Simulation summary

single O vacancy near where Al₂O₃ meets the As-terminated (001) face of GaAs, 4.7 Å into the amorphous Al2O3 from interface 1, the upper As-terminated (001) face of GaAs against Al2O3, at a site bonded to 2 Al, Fermi level at the VBM of GaAs, against O2 molecules / r2SCAN (remark: one site in one model; a lower structure may be missing; not checked against measurements) / defect formation energy E_f for q = +2: 7.20 eV
CH₃N(CH₃)CH₂CH₂N/CoSi₂(110) with mixed Co/Si termination / optB88-vdW//rev-vdW-DF2 (remark: the same calculation in rev-vdW-DF2 missed its lab check) / E_f [CH₄(g)/NH₃(g)/H₂(g) reference]: 2.16 eV